Calculated properties

Calculations on Nb incorporated on the Cd sublattice (Nb_Cd) in wurtzite CdSe (space group P6_3mc) with r2SCAN+rVV10 yield a nearest-neighbour Nb–Se distance, charge state +1 of 2.56 Å and an off-center displacement of Nb (charge state +1) of 0.04 Å.